Formula & Case & Theory & Remark & Result \\
\hline
initially bare Al(100), then modified (added F: 9.4 per nm²) & recoil ejection of AlF from the surface, kick along the outward normal to the group AlF as a whole, which has 4 Al-F bonds to the surface and whose Al lies 2.09 Å below the highest atom, 1.27 nm² cell at 0 K, one trajectory after a recoil of 10.63 eV & r2SCAN molecular dynamics & may be off, as the trajectory didn't conserve energy well & ejection angle from the surface normal as the AlF$_{2}$ clears the surface 49 deg; lateral KE of the ejected AlF$_{2}$ as it comes clear 0.50 eV; kinetic energy of AlF$_{2}$ in its center-of-mass frame as it clears the surface 0.30 eV; lattice kinetic energy as the departing AlF$_{2}$ clears the slab 1.51 eV; largest displacement of any substrate atom when the AlF$_{2}$ fragment breaks free of the surface 1.85 Å \\
reconstructed bare monoclinic HfO$_{2}$(001) with O then replaced by 2 F at 5.7 per nm² & recoil ejection of HfF from the surface, outward normal recoil of the entire HfF group, E = 12.41 eV (3 Hf-O + 3 Hf-F bonds to the substrate, Hf depth 1.69 Å from the topmost atom), 1.06 nm² lateral cell, 0 K, 1 trajectory & r2SCAN molecular dynamics & may be off, as the trajectory didn't conserve energy well & ejection angle from the surface normal as the HfF$_{4}$ clears the surface 43 deg; lateral KE of the ejected HfF$_{4}$ as it comes clear 0.60 eV; kinetic energy of HfF$_{4}$ in its center-of-mass frame as it clears the surface 1.01 eV; lattice kinetic energy as the departing HfF$_{4}$ clears the slab 2.01 eV; largest displacement of any substrate atom when the HfF$_{4}$ fragment breaks free of the surface 1.68 Å \\